| Crystal | Case | Theory | Remark | Additional specific resistance due to the solute [fΩ m²] | Area-specific resistance [fΩ m²] | 1 − T̄ (T̄ = mean electron transmission probability) [%] | Area-normalised Landauer conductance, G/A [×10¹⁵ S/m²] |
|---|---|---|---|---|---|---|---|
| H solute at the fcc Ir Σ3 (111)[1-10] STGB (coherent twin) | interstitial occupancy, solute areal density of 1.3×10¹⁴ cm⁻² | PBEsol + spin-orbit coupling + Landauer transport | the same calculation in r2SCAN missed its lab check on pure metals' clean boundaries; the solute hardly binds there; the solute's site lies off the boundary plane; may not be converged | 0.005 | 0.142 | 20.5 | 1.442 |